Computed values

Task: estimate the PBEsol on HSE06 geometries result for Y on Al's site next to Zn on Al's site in alpha-Al2O3 [R-3c] (charge 0, spin 1/2, about C1 symmetry).
Answer: total spin-up minus spin-down population of the Al atoms -0.01 electrons, total spin-up minus spin-down population of the O atoms 0.96 electrons, total spin-up minus spin-down population of the Y atoms 0.01 electrons and total spin-up minus spin-down population of the Zn atoms 0.04 electrons